1. K2LiBO3 in C2: DFT (PBE) net moment 0.00 μB per atom
2. intermetallic Ti3Ru2Os3Be2 in R-3m, No. 166: DFT (r2SCAN) net moment 0.00 μB per atom
3. BaGe2 in P4332: DFT (r2SCAN) net moment 0.00 μB per atom
4. Cs2PbBrF5 in Cm, No. 8: r2SCAN+rVV10 net moment 0.00 μB per atom